| compound | symmetry | case | functional | remark | result |
|---|---|---|---|---|---|
| Ge(111):H with one H per top Ge | - | etch step (*Ge)GeI3 → *GeI + GeI2(g) (GeI2 leaving; once the site has reacted with 2 HI), lateral cell area of 1.25 nm² | transition-state theory on RPBE//r2SCAN+rVV10 | r2SCAN+rVV10 missed its lab check on barriers; the saddle may be that of another motion | log10 of the rate constant of crossing the barrier in s⁻¹ (25 °C) 9.2; log10 of the rate constant of crossing the barrier in s⁻¹ (250 °C) 10.8; log10 of the rate constant of crossing the barrier in s⁻¹ (600 °C) 11.6 |
| amorphous In-Zn oxide (In:Zn = 5:1) | - | O atom (bonded to 3 In; 3.69 Å from the defect) at interstitial H (charge -1; as a hydroxyl; nearest metals In at 2.6 Å, In at 2.8 Å, In at 2.8 Å, In at 2.8 Å and In at 2.8 Å) | HSE06 on r2SCAN geometries | such values missed their lab check; a learned potential made the glass; it may ionize in a larger cell; metals trap two of the electrons, and in HSE06 such forms are almost never as stable as charge +1; includes a lasting rearrangement of the glass; the sign means little, as η is near 1 | quadrupole coupling C_Q of ¹⁷O 4.21 MHz |
| rutile GeO₂ (P42/mnm) with a 4.17% Ti fraction on the Ge sublattice (1.5×10²¹ cm⁻³) | - | neutral dopants in a periodic supercell, undoped r2SCAN lattice parameters, without SOC | TASK on r2SCAN geometries | not checked against measurements | calculated mean energy of the impurity band in the gap (above the valence band edge) 3.14 eV; calculated bottom of the impurity band in the gap (above the valence band edge) 3.12 eV; calculated top of the impurity band in the gap (above the valence band edge) 3.14 eV; filling of the impurity band in the gap 0.0 %; share on Ti of the impurity band in the gap 87 %; share on Ti's neighbors of the impurity band in the gap 2 % |
| gas-phase PtF₆···Ga(CH₃)₃ adduct formed prior to ligand exchange to Pt(CH₃)F₅ and Ga(CH₃)₂F | - | triplet spin state | PW6B95-D3(BJ)//ωB97X-D3(BJ) | not checked against measurements; strong spin-orbit coupling is left out | enthalpy at 298 K relative to the separated reactants -307.5 kJ/mol |
| 4H-CSi | P6₃mc | Be–Cl defect pair (Be_{Si}–Cl_{C}), 4H polytype, charge 0, spin 1/2, on the hexagonal site of C and the quasi-cubic site of Si, about C1 symmetry, nucleus: Cl with 3 Si at 2.21 to 2.50 Å and 1 Be at 2.23 Å, part of the defect, 2.5 Å from the atom with the most spin | HSE06 hybrid DFT | the isotropic part lacks core polarization; in a test radical the isotropic part was over 25% off the all-electron value | isotropic ³⁵Cl hyperfine coupling a 50.3 MHz; axial ³⁵Cl hyperfine coupling b (A∥ = a + 2b) 2.13 MHz |
| tetragonal AsNb | I4₁md | freestanding 0.69-nm-thick (100)-oriented thin film, 4 layers of atoms, upper face decorated with ordered fluorine adatoms (2.4 nm⁻²), J ∥ [010], T = 300 K | RPBE on rescaled r2SCAN geometries | not checked against measurements; a slightly lower magnetic state may exist | ballistic conductance per width (Fermi level shifted by -0.2 eV) 3.73 G₀/nm; ballistic conductance per width (Fermi level shifted by -0.1 eV) 2.89 G₀/nm; ballistic conductance per width (Fermi level shifted by +0.1 eV) 3.36 G₀/nm; ballistic conductance per width (Fermi level shifted by +0.2 eV) 2.94 G₀/nm |
| breaking of the silicon-silicon bond in SiH₂(SiH₃)-SiH₃ (a molecular model of silicon) by the HF₂⁻ ion in water | - | etchant at 1 mol/L, no additional explicit waters, associative path | DLPNO-CCSD(T)/CBS//B3LYP-D4 plus ωB97M-V/SMD solvation | this method missed its lab check; with so few waters the separated reactants lie too high, so the etchant seems too reactive | Gibbs energy of the reactant complex relative to the separated reactants (25 °C) 27.5 kJ/mol; Gibbs energy of the first transition state relative to the separated reactants (Si-F forms, 25 °C) 73.1 kJ/mol; Gibbs energy of the first intermediate relative to the separated reactants (adduct, 25 °C) 57.2 kJ/mol; Gibbs energy of the second intermediate relative to the separated reactants (with the bond broken and a new group on the center, 25 °C) 82.7 kJ/mol; Gibbs energy of the product complex relative to the separated reactants (25 °C) -71.9 kJ/mol |
| freestanding (001)-oriented monoclinic ZrO₂ (P21/c) thin film with a thickness of 6 cation layers | - | p(2×1), clean surfaces, 1 Hf on Zr sites per 54 Å², dopants one cation layer below the surface | LDA on r2SCAN+rVV10 geometries | not checked against measurements | solution energy (taking up monoclinic HfO2 and giving off monoclinic ZrO2) 0.007 eV per Hf; change on doping in the vacuum-level step (face near the dopants minus far face) 0.02 eV |